Calculated properties

AlH2(N(CH3)2) adsorbed on Al-terminated Al3Ti(110) by r2SCAN+rVV10//rev-vdW-DF2 (remark: the same calculation in rev-vdW-DF2 missed its lab check on binding energies; some starts fell apart, so it may be short-lived) => adsorption free energy in the harmonic approximation at 200 °C and 10 Pa -1.13 eV, adsorption free energy in the harmonic approximation at 300 °C and 10 Pa -0.85 eV, adsorption free energy in the harmonic approximation at 400 °C and 10 Pa -0.58 eV
cyclopentadiene adsorbed on Rh(111) by RPBE//rev-vdW-DF2 (remark: the same calculation in rev-vdW-DF2 missed its lab check on binding energies) => adsorption free energy in the harmonic approximation at 200 °C and 10 Pa 0.55 eV, adsorption free energy in the harmonic approximation at 300 °C and 10 Pa 0.83 eV, adsorption free energy in the harmonic approximation at 400 °C and 10 Pa 1.11 eV
AlBr adsorbate on Mo(110) by RPBE//rev-vdW-DF2 (remark: the same calculation in rev-vdW-DF2 missed its lab check on binding energies; some starts fell apart, so it may be short-lived) => adsorption free energy in the harmonic approximation at 200 °C and 10 Pa -1.22 eV, adsorption free energy in the harmonic approximation at 300 °C and 10 Pa -0.98 eV, adsorption free energy in the harmonic approximation at 400 °C and 10 Pa -0.75 eV
CH3C(CH3)O adsorbate on Cu(111) by rev-vdW-DF2 (remark: this method missed its lab check on binding energies) => adsorption free energy in the harmonic approximation at 200 °C and 10 Pa 0.76 eV, adsorption free energy in the harmonic approximation at 300 °C and 10 Pa 1.00 eV, adsorption free energy in the harmonic approximation at 400 °C and 10 Pa 1.23 eV